Calculated properties

| Crystal | Symmetry | Case | Theory | Remark | Result |
|---|---|---|---|---|---|
| polar o-phase (Pca21) ZrO2 (101) film with 8 layers of metal ions and vacuum on both sides | - | polar axis c, in-plane lattice relaxed, with areas as cut, with 1 × (OH⁻ added on the positive face and H⁺ added on the negative face) per 37 Å² cell | PBEsol on r2SCAN+rVV10 geometries | not checked against measurements; sensitive to the arrangement of H | ΔE_vac (P+ surface minus P− surface) -0.09 eV |
| OH⁺ + NbO2 + 2e⁻ fragmentation channel of gas-phase NbO2(OH) under electron impact | - | - | ωB97M-V//ωB97X-D3(BJ) | not checked against measurements | thermodynamic threshold energy at 0 K 17.99 eV |
| amorphous SiO2 film surface with an areal OH density of 4.1/nm² | - | inhibitor layer of benzoic acid (bound by PhCOOH + OH* → C7H5O2* + H2O), supercell area of 1.45 nm² | r2SCAN+rVV10 | this method missed its lab check on layers' densities and losses; one patch of a glass that a learned potential made; the slab has a lower form | full-layer coverage, until sites run out or further molecules gain over 0.7 eV less than the first 3.4 molecules per nm² |
| substitutional Ir on the Al site at the 52.2° Σ75 (3 -4 0)/(2 -11 10) asymmetric grain boundary in CsCl-type IrAl | - | lowest-energy configuration found, 2.98 antisites/nm² | DFT-r2SCAN | not checked against measurements | segregation energy averaged over the antisite atoms (from a substitutional site in bulk IrAl, negative = favourable) -1.97 eV |
| Mo(110) with 0.9 I per nm² on its terrace | - | etch step *MoI2 + *I → MoI3(g) (the Mo is an adatom, and takes I from the terrace), 1.12 nm² cell | r2SCAN+rVV10 | the open-shell product is less sure | ΔZPE of reaction with the products at infinite separation -0.03 eV |
| wurtzite AlN containing 8.33 at.% gadolinium relative to total cations | - | film orientation (0001), -3% biaxial strain, single quasi-random Al44Gd4N48 supercell, lowest unconstrained path located for switching 48 formula units | DFT-r2SCAN | not checked against measurements | activation barrier for ferroelectric switching 69.4 meV per formula unit |
| non-crystalline InGaZnO4 | - | Zn atom (bonded to 5 O at 1.90 to 2.43 Å), pristine, quenched model 3 | LAK on r2SCAN geometries | such values missed their lab check; a learned potential made the glass; the sign means little, as η is near 1 | ⁶⁷Zn NMR quadrupolar coupling parameter C_Q 41.1 MHz |
| amorphous Al2O3 film surface with an areal OH density of 7.2/nm² | - | reaction O-H* + MoCl5 → O-MoCl4* + HCl at a full inhibitor layer of ethanethiol (bound by EtSH + OH* → C2H5S* + H2O; 4.5 per nm²), 1.11 nm² slab cell, gas phase at 10 Pa | transition-state theory on r2SCAN+rVV10 | not checked against measurements; an unconfirmed saddle; one patch of a glass that a learned potential made; the slab has a lower form; with estimated vibrations | log10 of the prefactor of the reaction from the adsorbed state in s⁻¹ at 400 °C 13.2; log10 k_fwd (k_fwd in s⁻¹, adsorbed reactant) at 400 °C -2.6 |
| V_O with added H near the a-HfO2/a-InGa3Zn2O8 interface | - | 2.0 Å from interface 1 on the amorphous HfO2 side | HISS | one site in one model; shallow levels aren't counted; the passivant doesn't stay bonded at the defect; includes a wider rearrangement of the stack | Fermi-level-independent charge state in the band gap of amorphous InGa3Zn2O8 3 e |
| reaction Ru(CH2CHCHCH2)(PhEt)* + O* → Ru(cyclo[C(CHCH3)CHCHCHCHCH])(CH2CHCHCH2)* + OH* on Ru(10-11) | - | PhEt: ethylbenzene | harmonic transition-state theory on rev-vdW-DF2 | this method missed its lab check on barriers; a bond is so stretched that an adsorbate may be little more than its pieces; the barrier may be far too high, as the path may not begin at the reactant's lowest pose | log10 kb (s⁻¹ per site, unit coverages) at 300 °C 0.4 |
| reaction Al(iPr-amd)(CH3)2* → Al(CH3)2* + iPr-amd* on Cu(111) | - | iPr-amd: N,N'-diisopropylacetamidinate | harmonic transition-state theory on RPBE//rev-vdW-DF2 | the reactant is unbound in this method, so this means little | 200 °C forward rate constant, log10(k/s⁻¹) -7.1; 300 °C forward rate constant, log10(k/s⁻¹) -3.9; 400 °C forward rate constant, log10(k/s⁻¹) -1.6 |
| gas-phase dissociation SnMe3Br → SnMe3 + Br | - | - | r2SCAN-D4//ωB97X-D3(BJ) | not checked against measurements | bond dissociation energy at 0 K 3.69 eV |
| a vacancy of B in free-standing monolayer h-BN | - | - | rev-vdW-DF2 | such values missed their lab check | (0/-) level relative to the valence band maximum 1.30 eV; vacuum-referenced (0/-1) charge transition level -4.67 eV; (-/2-) level relative to the valence band maximum 5.10 eV; vacuum-referenced (-1/-2) charge transition level -0.87 eV |
| Zn and Zr co-doped wurtzite AlN (16.7% and 16.7% of cation sites, respectively) | - | zero stress, single Al32Zn8Zr8N48 SQS, homogeneous polarization switching via the nonpolar h-BN-like phase | DFT-PBEsol | not checked against measurements | activation barrier for ferroelectric switching 134.8 meV per formula unit; energy difference between the reversed and initial states at fixed dopant positions -7.9 meV per formula unit; ½ΔP on switching, c-axis component 117.9 μC/cm2 |
| tetragonal HfSiO4 | I4_1/amd, no. 141 | silicon–oxygen divacancy, charge -3, spin 1/2, about Cs symmetry, nucleus: O with 1 Si at 1.62 Å and 2 Hf at 2.14 to 2.24 Å, 2.14 Å from the atom with the most spin | r2SCAN on HSE06 geometries | the sign means little, as η is near 1 | ¹⁷O NQCC -2.70 MHz |
| Al(CH3CH(CH2)CH3)2Cp adsorbed on Al-terminated θ-CuAl2(001) | - | - | optB88-vdW//rev-vdW-DF2 | the same calculation in rev-vdW-DF2 missed its lab check | formation energy relative to gas-phase Al(CH3CH(CH2)CH3)2Cp -1.42 eV; formation energy (reference species: Al(s), CH4(g), H2(g)) 9.25 eV |
| non-crystalline In2O3 | - | In atom (bonded to 6 O at 2.05 to 2.40 Å), pristine, quenched model 1 | r2SCAN with semicore states | such values missed their lab check, which had only other elements; a learned potential made the glass | C_Q(¹¹⁵In) -184 MHz |
| perovskite CaTiO3 with 5 Zr for Ti in 8 formula units | - | one quasi-random cell, stress-free, space group P1, pseudocubic axes a ≤ b ≤ c | PBEsol on r2SCAN+rVV10 geometries | not checked against measurements | mean Born dynamical charge of zirconium in the a direction 6.16 e; mean Born effective charge Z*bb of Zr 5.86 e; mean Zr Born charge Z* parallel to the c axis 5.98 e; mean Born dynamical charge of oxygen in the a direction -2.84 e; mean Born effective charge Z*bb of O -2.75 e; mean O Born charge Z* parallel to the c axis -2.78 e |
| reaction Rh(C2H4)2(acac)* + O* → Rh(CH3C(O)CHC(CH2)O)(C2H4)2* + OH* on Rh(211) | - | acac: acetylacetonate | RPBE//rev-vdW-DF2 | - | ETS − EIS, with the reactants adsorbed separately as the initial state 1.05 eV |
| crystalline silicon (Fd-3m) with 7.7×10²⁰ cm⁻³ of aluminum impurities occupying 1.56% of the lattice sites | - | periodic neutral impurities, r2SCAN lattice of the undoped host, spin-orbit coupling neglected | HSE06 on r2SCAN geometries | not checked against measurements | Fermi level depth below the valence band maximum (undoped host, rigid-band approximation, same hole concentration) 0.254 eV; rigid-band density of states at the Fermi level of the undoped host at the same hole concentration 4.7e+21 per eV per cm³ |
| S–Bi pair (neutral atoms, isolated) | - | pair energy minus the sum of the isolated-atom energies, lowest state found | scalar-relativistic CCSD(T) | not checked against measurements | interatomic potential at 0.4 Å 3692.6 eV; interatomic potential at 0.45 Å 2637.1 eV; interatomic potential at 0.6 Å 1107.1 eV; interatomic potential at 0.7 Å 664.1 eV; interatomic potential at 0.8 Å 405.7 eV; interatomic potential at 0.9 Å 255.1 eV |
| C adatom on MnP-type NiSi(010), one per surface cell | - | simulation cell covering 114 Å² of surface | DFT-r2SCAN | - | average Ni–C bond length between deposited atoms and the substrate 2.06 Å; average Si–C bond length between deposited atoms and the substrate 1.81 Å |
| Si | - | C in an interstitial position complexed with C on a lattice site, charge -1, spin 1/2, about C2v symmetry, nucleus: Si with 1 C at 1.85 Å and 3 Si at 2.34 to 2.43 Å, 2.77 Å from the atom with the most spin, mean of 2 alike | DD-PBE0 on HSE06 geometries | - | local spin population from Voronoi analysis 0.040 electrons |
| single Al atom on free-standing ML 1T-HfSe2 with a top-bottom Se vacancy pair at the shortest possible separation | - | at its adsorption site | r2SCAN+rVV10 | this method missed its lab check | distance from the sheet's mid-plane 1.58 Å |
| free-standing (110) film of 8 cation layers cut from zinc blende (F-43m) AlN | - | indexing cell: 4.4 × 4.4 × 4.4 Å, adsorbates: none | one-shot HSE06 on r2SCAN+rVV10 orbitals and geometries | not checked against measurements; the k-mesh can miss a band edge | energy from the valence band maximum to the vacuum level (average of both surfaces) 6.49 eV; electron affinity averaged over both surfaces 2.52 eV; theoretical band-gap energy (counting any surface states) 3.97 eV |
| A-type La2O3 | - | La-site vacancy complexed with a N-on-O substitution, ground-state structure at each charge state q | DFT-HSE06 | the supercell may bias an open shell's anisotropy; not checked against measurements | dE_f/dε_∥ ((001) biaxial strain, tension positive, charge state +1, EF = E_VBM) 66 meV/%; rate of change of the formation energy with uniaxial-stress tensile strain along [100], q = +1, Fermi energy at the valence band edge, lowest value over orientations 2 meV/%; maximum strain derivative of the defect formation energy over orientations, uniaxial tension along [100], charge state +1, Fermi level at the VBM 16 meV/% |
| elementary step AlH(CH3)2Cl* + * → Al(CH3)2Cl* + H* on Al3Ta(110) with Al termination | - | - | RPBE//rev-vdW-DF2 | - | forward barrier Ea,fwd, referenced to the adsorbed reactant 1.13 eV |
| the gas-phase dissociative ionization e⁻ + MoCl2(NH2) → MoCl2 + NH2⁺ + 2 e⁻ | - | - | CCSD(T)//ωB97X-D3(BJ) | not checked against measurements | thermodynamic threshold energy at 0 K 14.82 eV |
| LiC6 | P6/mmm | r2SCAN structure | PBEsol + Boltzmann transport with a constant mean free path | not checked against measurements | orbital MR (B ⊥ I, Bλ = 100 T nm, three-axis average) 0.53 %; orbital MR (B ⊥ I, Bλ = 1000 T nm, three-axis average) 16 %; longitudinal orbital magnetoresistance Δρ/ρ at Bℓ = 100 T nm, averaged over three axes 0.12 %; longitudinal orbital magnetoresistance Δρ/ρ at Bℓ = 1000 T nm, averaged over three axes 4.9 % |
| Al on Mo's site in a stack of monoclinic HfO2(010) between Mo(110) electrodes with 5.6 more O per nm² | - | in the electrode's outer plane at interface 1, at a site bonded to 9 Mo + 2 O, 9.4×10¹³ per cm² | DFT-r2SCAN | one site in one model; only its sign was checked against measurements | change in electron barrier height, ΔΦB,n (positive = higher EWF) -0.02 eV |
| 4H-SiC | - | Ti in an interstitial position, 4H polytype, charge 0, spin 1, about Cs symmetry, nucleus: C with 4 Si at 1.80 to 1.97 Å and 1 Ti at 2.14 Å, 2.14 Å from the atom with the most spin, mean of 2 alike | PBEsol on HSE06 geometries | the ground state is unsure | ¹³C isotropic hyperfine parameter a_iso 0.65 MHz; ¹³C anisotropic hyperfine parameter b (A∥ = a + 2b) 2.32 MHz; local spin population from Voronoi analysis 0.084 electrons |
| gas-phase SiCl3(NiPr2) fragmentation yielding SiCl3 and NiPr2 | - | - | B2GP-PLYP-D3(BJ)//ωB97X-D3(BJ) | not checked against measurements | bond dissociation energy at 0 K 4.13 eV |